Calculated properties

* NbTaC2 in P-6m2, -1.5% biaxial strain parallel to (0001): DFT (PBE) lattice constant a 3.009 Å, lattice constant c 11.57 Å, density 10.90 g/cm³, mean distance to the nearest neighbour 2.259 Å, shortest distance from Ta to its first shell of neighbours 2.257 Å, longest distance from Ta to its first shell of neighbours 2.263 Å
* B20 ruthenium monosilicide: DFT (PBE) lattice constant a 4.734 Å, density 8.085 g/cm³, mean distance to the nearest neighbour 2.392 Å, shortest distance from Ru to its first shell of neighbours 2.392 Å, longest distance from Ru to its first shell of neighbours 2.900 Å; vs measured: a = 4.7 Å (cubic, T^4), density = 8.3 g/cm³ (cubic, T^4)